When EuB4O6F2 in P-3 is calculated with r²SCAN, the formation energy from the elements is -2.84 eV per atom. When Ta2VO3 in P4/mmm is calculated with PBE, the ρ is 10.69 g/cm³, the energy above the convex hull of competing phases is 51 meV/atom, the crystal binding energy relative to isolated atoms is 7.13 eV per atom and the DOS at the Fermi level is 0.50 per eV per atom.